Compound; System; Functional; Remark; Result
α-cristobalite SiO2(101) surface with 4.9 single silanol groups per nm²; "surface O atom (bonded to H and Si, and to Sn of the adsorbate; donating an H bond to O; 0.1 Å below the adsorbate-free surface's top heavy atom) beside the adsorbed product of the step Sn-O-H* + Hf(NMe2)4 → Sn-O-Hf(NMe2)3* + HNMe2 (earlier: SnCl4 binds at O-H and loses Cl as HCl, then H2O replaces the grafted group's Cl with OH, releasing HCl (three times)), θ = 0.61 nm⁻²"; r2SCAN on r2SCAN+rVV10 geometries; the product may have lower forms; "initial-state Bader charge of O (no core hole) -1.46 e; net Bader charge of the core-ionized oxygen atom, core-hole charge included -0.90 e"
bare amorphous InGaZnO4; "surface O atom (bonded to Ga and In, and to Al of the adsorbate; 0.1 Å below the adsorbate-free surface's top heavy atom) beside intact adsorbed AlMe3, coverage 0.86 per nm²"; r2SCAN on r2SCAN+rVV10 geometries; "one small patch, and a learned potential made the glass; at best metastable, as a reacted form is lower"; "initial-state Bader charge of O (no core hole) -1.41 e; net Bader charge of the core-ionized oxygen atom, core-hole charge included -0.84 e"
amorphous Al2O3 with 7.2 OH groups/nm²; O atom (bonded to C, and to Al of the surface) of intact adsorbed butanal, θ = 0.90 nm⁻²; r2SCAN on r2SCAN+rVV10 geometries; "one small patch, and a learned potential made the glass; the surface is metastable, as it has a lower form"; initial-state Bader charge of O (no core hole) -1.25 e
hydroxylated monoclinic HfO2(-111), with 2.3 terminal OH and 2.3 bridging OH per nm²; "surface O atom (bonded to 3 Hf, and to Hf of the adsorbate; 0.9 Å below the adsorbate-free surface's top heavy atom) beside the adsorbed product of the step O-H* + O-HfBr3* → (O)2HfBr2* + HBr (earlier: HfBr4 binds at O-H and loses Br as HBr), coverage 0.76 per nm²"; r2SCAN on r2SCAN+rVV10 geometries; the product may have lower forms; "initial-state Bader charge of O (no core hole) -1.35 e; net Bader charge of the core-ionized oxygen atom, core-hole charge included -0.83 e"